Simulation summary

Formula  Symmetry  expt.  Method  Result
orthorhombic PtPdK₂O₄  Amm2  -  r2SCAN meta-GGA  mean Bader basin volume (K) 20.2 Å³; mean Bader basin volume (Pd) 21.1 Å³; mean Bader basin volume (Pt) 22.5 Å³; mean Bader basin volume (O) 15.9 Å³
cubic PtRhTiSc  F-43m  -  r2SCAN meta-GGA  plasma frequency 5.67 eV; rms Fermi velocity 4.58 ×10⁵ m/s; resistivity times mean free path 7.15 ×10⁻¹⁶ Ω m²
Nb2CuP  P21/m  -  r2SCAN meta-GGA  mean Bader basin volume (Nb) 14.5 Å³; mean Bader basin volume (Cu) 13.3 Å³; mean Bader basin volume (P) 16.6 Å³
Rb2KMoF6  Fm-3m  density 3.92 g/cm³ (elpasolite, powder)  r2SCAN+U  energy above hull 12 meV/atom; density 3.72 g/cm³
monoclinic Zn₈AuPd₃  C2/m  -  r2SCAN meta-GGA  mean Bader basin volume (Pd) 17.2 Å³; mean Bader basin volume (Au) 19.9 Å³; mean Bader basin volume (Zn) 12.4 Å³
monoclinic Al₁₁FeSr  C2/m  -  r2SCAN meta-GGA  resistivity times mean free path along worst axis 31.8 ×10⁻¹⁶ Ω m²
tetragonal Fe₂USi₂  I4/mmm  -  r2SCAN meta-GGA  site moments (U) -2.26 μB; site moments (Fe) 2.53 μB; site moments (Si) -0.03 μB
Zr2Pt3Si4  Cmce  -  r2SCAN meta-GGA  formation energy -0.90 eV per atom
monoclinic KVS₂O₈  C2/m  -  r2SCAN+U shifted to the HSE06 gap  onset of direct absorption at 1 per μm 4.74 eV; calculated onset above band gap 1.52 eV; onset of direct absorption at 10 per μm 4.92 eV; direct absorption at 589 nm 0.00 per μm; efficiency of an ideal solar cell 0.5 μm thick by direct absorption 0.3 %
orthorhombic AuCsF₄  Immm  -  r2SCAN meta-GGA  calculated band gap 2.93 eV
monoclinic SnHgCu₂Te₂S₂  C2  -  r2SCAN+rVV10  colour CIELAB (L*) 63; colour CIELAB (a*) 0.00; colour CIELAB (b*) 1; colour CIELAB (C*) 1
ilmenite-type TiNiO₃  -  -  r2SCAN+U shifted to the HSE06 gap  refractive index at 589 nm (across c) 2.37; refractive index at 589 nm (along c) 2.23